DFT results

With LDA, we obtain for ordered Pd2Te0.5S0.5 (P-6m2, no. 187) (1 + 1 superlattice) an atomic volume of 16.8 Å³ per atom.